With G0W0@ωB97X-D3(BJ)//ωB97X-D3(BJ), we obtain for gaseous BEtCl2 (name: dichloro(ethyl)borane) (remark: not checked against measurements) a binding energy of occupied level 10, counted from the highest, with levels of like energy grouped of 21.1 eV, a binding energy of occupied level 11, counted from the highest, with levels of like energy grouped of 24.6 eV, a binding energy of occupied level 12, counted from the highest, with levels of like energy grouped of 25.4 eV and a binding energy of occupied level 13, counted from the highest, with levels of like energy grouped of 26.4 eV.
With G0W0@ωB97X-D3(BJ)//ωB97X-D3(BJ), we obtain for gaseous GeOI2 (name: diiodooxogermanium) (remark: not checked against measurements) a binding energy of occupied level 10, counted from the highest, with levels of like energy grouped of 22.1 eV, a binding energy of occupied level 11, counted from the highest, with levels of like energy grouped of 22.7 eV and a binding energy of occupied level 12, counted from the highest, with levels of like energy grouped of 28.0 eV.
With G0W0@ωB97X-D3(BJ)//ωB97X-D3(BJ), we obtain for gaseous CH3CF=CH2 (name: 2-fluoropropene) (remark: not checked against measurements) a binding energy of occupied level 10, counted from the highest, with levels of like energy grouped of 23.3 eV, a binding energy of occupied level 11, counted from the highest, with levels of like energy grouped of 25.5 eV and a binding energy of occupied level 12, counted from the highest, with levels of like energy grouped of 37.9 eV.